{"formula": "SnW2MoS8", "sg": "P3m1, #156", "case": "-3% [11-20] uniaxial strain, lateral dimensions fixed", "xc": "r²SCAN+D3(BJ)", "average nearest-neighbor distance ⟨d_NN⟩ [Å]": 2.428, "shortest W–neighbor distance in the first coordination shell [Å]": 2.409, "longest W–X distance (X = first-shell neighbor) [Å]": 2.432}
{"formula": "ZrTiSn2", "sg": "Pmn21, #31", "case": "(010) plane strained biaxially by -2.25%, remaining dimensions unchanged", "xc": "r2SCAN", "average nearest-neighbor distance ⟨d_NN⟩ [Å]": 2.774, "shortest Zr–neighbor distance in the first coordination shell [Å]": 2.835, "longest Zr–X distance (X = first-shell neighbor) [Å]": 3.217}